Computed values

With r2SCAN shifted to the HSE06 gap, we obtain for CdIrF$_{6}$ (space group R$\bar{3}$) an ordinary refractive index at 589 nm of 1.74 and a refractive index at 589 nm for light polarized along c of 2.00. Calculations on RbBiZnF$_{6}$ (space group P$\bar{3}$1c) with r2SCAN yield a Zn–F nearest-neighbor distance of 2.04 angstrom, a Bi–F nearest-neighbor distance of 2.27 angstrom and a Rb–F nearest-neighbor distance of 2.84 angstrom. With r2SCAN, we obtain for LiTl$_{2}$Pu$_{3}$O$_{12}$ (space group R$\bar{3}$m) a hole effective density of states (Nv) at 300 K of 6e+19 cm⁻³, a separation of the two highest valence bands in the VBM spin channel of 0.33 eV and an energy offset to the valence-band maximum of the other spin channel of 0.08 eV. Calculations on C23H14N2 (space group P21) with r2SCAN+rVV10 yield a conduction-band effective mass of 7.80 m_e. With r2SCAN, we obtain for Sr$_{2}$NiPdAl$_{4}$ (space group Amm2) a Sr 4d partial density of states at the Fermi level per eV per Sr atom of 0.45, a Ni 3d partial density of states at the Fermi level per eV per Ni atom of 0.35, a Pd 4d partial density of states at the Fermi level per eV per Pd atom of 0.14 and an Al 3p partial density of states at the Fermi level per eV per Al atom of 0.40. With r2SCAN, we obtain for RbNa$_{3}$WO$_{5}$ (space group C2/m) a conduction-band effective mass of 5.80 m_e. Calculations on Sc$_{5}$MgIn$_{6}$ (space group Immm) with r2SCAN yield a V$_{zz}$ at the Mg nucleus of -0.71 ×10²¹ V/m², an asymmetry parameter of the electric field gradient at Mg of 0.86, a size of the Mg NMR quadrupolar coupling C$_{Q}$ of 3.43 MHz and a highest nuclear quadrupole resonance frequency of magnesium of 0.929 MHz. With r2SCAN+U+rVV10, we obtain for Cu$_{2}$PuCl$_{6}$ (space group P2$_{1}$/c) a V$_{zz}$ at the Cu nucleus of -1.71 ×10²¹ V/m², an asymmetry parameter of the electric field gradient at Cu of 0.74, a size of the Cu NMR quadrupolar coupling C$_{Q}$ of 9.09 MHz and a highest nuclear quadrupole resonance frequency of copper of 4.95 MHz. With r2SCAN, we obtain for Y$_{2}$ZnGa (space group P4/mmm) a Fermi-level density of states of 0.68 per eV per atom. Calculations on Nd$_{2}$TeO$_{6}$ (space group P2$_{1}$2$_{1}$2$_{1}$) with r2SCAN yield a V$_{zz}$ at the Te nucleus of -3.69 ×10²¹ V/m² and an asymmetry parameter of the electric field gradient at Te of 0.71. Calculations on Rb$_{2}$Pb$_{4}$O$_{7}$ (space group P$\bar{1}$) with r2SCAN yield a calculated band gap of 1.4 eV. Calculations on InPO$_{4}$·H$_{2}$O (space group P$\bar{1}$) with r2SCAN yield a formation energy of -1.9 eV atom⁻¹. With r2SCAN, we obtain for Y$_{2}$MgRu (space group Pnma) a volume-specific absorption cross-section σ$_{abs}$/V of a small sphere in H₂O (400–700 nm) of 16 μm²/μm³ and a volume-specific absorption cross-section σ$_{abs}$/V of a small sphere in H₂O (700–1350 nm) of 5.4 μm²/μm³. Calculations on Cu2SiSe2S (space group Cmc21) with r2SCAN yield a sulfur 3p band centre (filled states only, valence band top at zero) of -5.47 eV. Calculations on Ca2Cu2Sn (space group C2/c) with r2SCAN yield a C11 of 91.6 GPa, a C12 of 35.5 GPa, a C13 of 45.2 GPa, a C22 of 86.4 GPa, a C23 of 37.0 GPa and a C33 of 97.4 GPa. With r2SCAN, we obtain for Y$_{3}$Mg$_{2}$Zn (space group P4/mmm) a net magnetization of 0.0 μ_B/atom. Calculations on Sr3Ca5Mn7FeO24 (space group Cm) with r2SCAN+U yield a Mn 3d orbital occupancy per atom of 4.8, an occupied Mn 3d band centre relative to E$_{F}$ of -4.26 eV, a Fe 3d orbital occupancy per atom of 5.6, an occupied Fe 3d band centre relative to E$_{F}$ of -5.81 eV, an O 2p orbital occupancy per atom of 5.1 and an occupied O 2p band centre relative to E$_{F}$ of -2.58 eV. Calculations on YSc$_{4}$Cu$_{5}$ (space group P4/mmm) with r2SCAN yield an interband part of Im ε(ω) at a photon energy of 0.5 eV of 77, an interband part of Im ε(ω) at a photon energy of 0.75 eV of 47, an interband part of Im ε(ω) at a photon energy of 1 eV of 16, an interband part of Im ε(ω) at a photon energy of 1.25 eV of 8.1, an interband part of Im ε(ω) at a photon energy of 1.5 eV of 6.6 and an interband part of Im ε(ω) at a photon energy of 2 eV of 7.5. With r2SCAN, we obtain for Dy$_{3}$GaO$_{6}$ (space group Cmc2$_{1}$) a mean Bader basin volume V$_{Bader}$ of Dy of 13.3 Å3, a mean Bader basin volume V$_{Bader}$ of Ga of 9.2 Å3 and a mean Bader basin volume V$_{Bader}$ of O of 13.8 Å3. Calculations on YBi$_{2}$F$_{11}$ (space group Ibam) with r2SCAN yield a F 2p orbital occupancy per atom of 5.6 and an occupied F 2p band centre relative to E$_{F}$ of -3.26 eV. With r2SCAN, we obtain for Ag2PdCl4 (space group Cmce) a r²SCAN energy gap without spin-orbit interaction of 1.14 eV. Calculations on Y$_{2}$Ni$_{4}$InGa$_{3}$ (space group P$\bar{4}$m2) with r2SCAN yield a mean atomic volume of 17 A^3/atom. With r2SCAN+rVV10, we obtain for Cs$_{3}$Bi$_{2}$Br$_{6}$Cl$_{3}$ (space group P$\bar{3}$m1) a Bader partial charge averaged over Cs sites of 0.88 e, a Bader partial charge averaged over Bi sites of 1.56 e, a Bader partial charge averaged over Br sites of -0.60 e and a Bader partial charge averaged over Cl sites of -0.73 e. Calculations on Zr$_{3}$Te$_{2}$ (space group I4/mmm) with r2SCAN+rVV10 yield a Zr 4d partial density of states at the Fermi level per eV per Zr atom of 0.54, a Te 5s partial density of states at the Fermi level per eV per Te atom of 0.013 and a Te 5p partial density of states at the Fermi level per eV per Te atom of 0.056.